The (010) surface of NaMoO3F in P21/m (7.4 Å film) was studied in HSE06@PBE, where its computed VBM–CBM gap equals 5.14 eV.

Within HSE, the tetragonal AlRh$_2$Mo(110) surface in No. 123 (slab thickness = 4.0 Å) is found to have a computed VBM–CBM gap of 0.00 eV.

Within r²SCAN, the monoclinic Cu$_3$SrGe$_2$(110) surface in No. 12 (slab thickness = 3.9 Å) is found to have a computed VBM–CBM gap of 0.00 eV.

the hexagonal Ni$_3$CoNb$_2$(10$\bar{1}$0) surface in No. 194 (slab thickness = 4.1 Å) was studied in PBEsol+DMFT, where its computed VBM–CBM gap equals 0.00 eV.

Within r2SCAN+rVV10, the tetragonal Ni$_5$Fe$_4$Mn(101) surface in No. 83 (slab thickness = 8.9 Å) is found to have a computed VBM–CBM gap of 0.00 eV.

A (010) film of TiCoAl4 (about 10 Å thick (on the ordered crystal's own axes)) was studied in DFT-LDA, where its computed VBM–CBM gap equals 0.00 eV.

Within r2SCAN+D3(BJ)-ATM, monoclinic Ti$_6$N$_5$ in No. 12 is found to have a computed VBM–CBM gap of 0.00 eV.

Within HISS, the tetragonal ZnCa$_4$O$_5$(100) surface in No. 79 (slab thickness = 11.0 Å) is found to have a computed VBM–CBM gap of 4.39 eV.